Computed values

According to r2SCAN+SOC, chalcopyrite AgInSe2 (space group No. 122) (remark: doubtful: it includes the strain energy of another functional's geometry) has a formation energy of -0.53 eV/atom. In the lab, AgInSe2 (I-42d) shows a formation enthalpy of -241.8 kJ/mol.
At the PET-OMat-S (machine-learned potential) level, hexagonal ScMnGe (space group No. 189) shows a formation energy of -0.58 eV/atom.
At the HSE level, In4NAs2P (space group P3m1) shows a formation energy of -0.06 eV/atom.
At the PET-MAD-S 1.6 (machine-learned potential) level, Na3VS2Se2 (space group Cmm2) shows a formation energy of -1.13 eV/atom.